With r2SCAN, we obtain for Sc2Pd (P-62m) a states at the Fermi level of 1.19 per eV per atom.
With r2SCAN, we obtain for TiSb₂ (Pnma, No. 62) a states at the Fermi level of 0.22 per eV per atom.